First-principles data

When Li2SrSe2 [P-3m1] is calculated with PBEsol, the C13 is 23.76 GPa, the C33 is 77.72 GPa, the C44 is 29.80 GPa, the isotropic Poisson ratio (VRH) is 0.219, the speed of sound (longitudinal, polycrystalline) is 4.447 km/s and the S-wave velocity of the polycrystalline material is 2.667 km/s.
When a (010)-oriented Pt3In2Sb surface [Cmcm] (3.5 Å film) is calculated with HSE06 (remark: doubtful), the work function φ is 4.2 eV.
We ran PBEsol on Pb substituting for Sb (4-fold site) in Ba2Cu4GeSb3 [C222] (1 in 9) and found that its density of states N(E) averaged over approximately EF ± 0.4 eV is 0.355 states/eV per atom.
When a neutral Zn vacancy in TaFe4Zn [F-43m] (24-atom cell) is calculated with HSE12, the density of states N(E) averaged over approximately EF ± 0.4 eV is 0.428 states/eV per atom, the spin polarisation of the electronic states near the Fermi level is -38.30 %, the net μ_spin per cell is 36.39 Bohr magnetons and the maximum local spin moment is 2.929 Bohr magnetons.
We ran r2SCAN+SOC on a (11-20)-oriented HfZrN surface [P3m1] (11.3 Å film) and found that its density of states N(E) averaged over approximately EF ± 0.2 eV is 0.646 states/eV per atom.
When MnFePt6Ni [Fmm2] is calculated with HSEsol, the density of states N(E) averaged over approximately EF ± 0.4 eV is 0.336 states/eV per atom, the spin polarisation of the electronic states near the Fermi level is -12.03 % and the maximum local spin moment is 4.140 Bohr magnetons.
We ran HSE06 on Ag substituting for Ru in Mo2RuAl5 [P4/mmm] (1 in 4) (remark: doubtful: it includes the strain energy of another functional's geometry) and found that its ΔE_sub is 0.3 eV.
When a (100)-oriented SrAu3Sn2 surface [C2/m] (8.3 Å film) is calculated with HISS (remark: doubtful), the density of states N(E) averaged over approximately EF ± 0.2 eV is 0.215 states/eV per atom.